crystal & space group & system & theory & remark & defect formation energy [eV] \\
\hline
tetragonal BiIn$_{3}$Te$_{4}$ & I4/mmm & V$_{\mathrm{Te}}^{0}$ (next to 2 Bi and 4 In), 32-atom supercell, referenced to the pure elements & PET-OMat-S (machine-learned potential) & - & 1.0 \\
orthorhombic Cr$_{4}$ZnCuS$_{8}$ & F222 & Cu$_{\mathrm{S}}^{0}$ (next to 3 Cr and 1 Cu), 28-atom supercell, referenced to the pure elements & PBEsol & - & 3.0 \\
cubic GaNi$_{4}$Sc & F-43m & V$_{\mathrm{Ga}}^{0}$, 24-atom supercell, referenced to the pure elements & HSE06 & doubtful: it includes the strain energy of another functional's geometry & 2.4 \\
monoclinic Ge$_{5}$Si & P2/m & V$_{\mathrm{Ge}}^{0}$ (site 1 of 5), 72-atom host supercell, Si-rich regime & HSE06 & doubtful: it includes the strain energy of another functional's geometry & 3.5 \\
hexagonal Mo$_{2}$ZrN$_{3}$ & P6$_{3}$/mcm & V$_{\mathrm{N}}^{0}$, 36-atom supercell, referenced to the pure elements & r2SCAN & - & 2.8 \\
orthorhombic MoReV$_{2}$S$_{8}$ & Pmm2 & H$_{\mathrm{i}}^{0}$, 24-atom supercell, referenced to the pure elements & mBEEF & doubtful: it includes the strain energy of another functional's geometry & 0.1 \\
orthorhombic calcium ferrate(IV) & - & V$_{\mathrm{O}}^{0}$ (4-fold site), 40-atom supercell, referenced to the pure elements & PBEsol & - & 2.2 \\
tetragonal Ga$_{8}$PdMg$_{2}$ & P4/mmm & V$_{\mathrm{Mg}}^{0}$, 33-atom supercell, referenced to the pure elements & HSE06 & doubtful: it includes the strain energy of another functional's geometry & 0.3 \\